Calculated properties

| Formula | Symmetry | Theory | Small-sphere absorption in water over the 400–700 nm range [μm²/μm³] | Small-sphere absorption in water over the 700–1350 nm range [μm²/μm³] |
|---|---|---|---|---|
| MnCrS4 | P2/m | r²SCAN+rVV10 | 11 | 7.4 |
| Ca3Mg4 | I4/mmm | r²SCAN | 25 | 4.2 |
| NiIrCuSn | F-43m | r²SCAN | 21 | 6.7 |
| LaNi3Au2 | P6/mmm | r²SCAN | 17 | 4.6 |
| Ca3Ni4Ge2 | C2/m | r²SCAN | 24 | 5.5 |
| YMg3Cu2 | P6_3/mmc | r²SCAN | 20 | 3.8 |
| W2RhIr | Pmm2 | r²SCAN | 8.0 | 5.1 |
| Zr4AlC2S | P-6m2 | r²SCAN | 16 | 5.9 |
| TiTa2Au | P4mm | r²SCAN | 15 | 4.7 |
| Ba2In2Sn2As | C2/m | r²SCAN | 16 | 4.9 |
| Ag3Ga4 | P-1 | r²SCAN | 8.1 | 2.5 |
| BaAuSi | P-6m2 | r²SCAN | 34 | 5.1 |
| Sr3Ca4Sn3N2 | Cmmm | r²SCAN | 13 | 4.5 |
| Lu3Rh9Sn3Si2 | P-62m | r²SCAN | 17 | 4.6 |
| TiSnSe2 | P6_3/mmc | r²SCAN | 21 | 7.0 |
| CuAg2Al6 | Immm | r²SCAN | 11 | 7.0 |